compound & space group & system & method & result \\
\hline
NbFeAs & Pnma & - & r2SCAN & Nb RMS displacement per axis at 0 K 0.037 Å; Fe RMS displacement per axis at 0 K 0.043 Å; As RMS displacement per axis at 0 K 0.037 Å \\
Sr4SiP4 & P4_2/nmc, no. 137 & at 300 K & r2SCAN+rVV10 & κph 4.3 W/(m·K); isotope-pure lattice thermal conductivity (LTC) 4.3 W/(m·K); phonon thermal conductivity for a grain size of 100 nm 2.2 W/(m·K); thermal diffusivity of the lattice 3.0 mm²/s; constant-volume heat capacity 1.44 MJ/(m³ K); heat-capacity-weighted mean anharmonic linewidth relative to frequency (%) 2.1 \\
HoSI & Pmmn, no. 59 & at 600 K & r2SCAN+rVV10 & median vg (heat carriers, lowest-κ direction) 0.80 km/s; median lifetime of phonons carrying heat along the worst-conducting direction 6.0 ps \\
Ca3V2O3S4 & P63 & - & r2SCAN & NN V–O separation 1.69 Å; NN V–S separation 2.22 Å; NN Ca–O separation 2.36 Å \\